First-principles data

zinc-blende SiGe (space group F-43m), Mn on Si's site, an ordered alloy, charge 0, spin 3/2, about C3v symmetry, nucleus: Ge with 4 Si at 2.40 to 2.41 Å, 6.05 Å from the atom with the most spin, mean of 6 alike
functional: HSE06
remark: may be spin-contaminated; sensitive to the k-mesh; the isotropic part lacks core polarization
⁷³Ge Fermi contact hyperfine interaction: 0.71 MHz
⁷³Ge dipolar hyperfine constant T (A∥ = a_iso + 2T): 0.54 MHz